compound & functional & remark & energy of formation from Al(s), CH4(g), HCl(g) and H2(g) [eV] \\
\hline
AlCpCl adsorbed on Al/Rh-terminated RhAl(110) & optB88-vdW//rev-vdW-DF2 & the same calculation in rev-vdW-DF2 missed its lab check; some starts fell apart, so it may be short-lived & 2.18 \\